First-principles data

r²SCAN+rVV10 gives Ge-Se-As glass (38 at.% Se and 22 at.% As, balance Ge) (remark: a learned potential made the glass) a specific mass of 4.81 g/cm3. DFT-r2SCAN predicts that glassy Fe-Nb-B (20 at.% Nb and 14 at.% B, balance Fe) (remark: a learned potential made the glass) has a specific mass of 7.74 g/cm3. r²SCAN+rVV10 predicts that amorphous Si82Al18 oxynitride with 23% N (remark: a learned potential made the glass) has a gravimetric density of 2.536 g/cm3, an E-modulus of 108.045 GPa, a mean coordination of the cations of 3.991, a mean bond length of 1.680 Å and a formation energy of -2.465 eV atom⁻¹. r²SCAN+rVV10 predicts that Se-Ag glass (23 at.% Ag, balance Se) (remark: a learned potential made the glass) has a gravimetric density of 5.568 g/cm3, an E-modulus of 24.870 GPa, a ⟨CN⟩ of 3.283, a mean bond length of 2.580 Å and a formation energy of 0.055 eV atom⁻¹.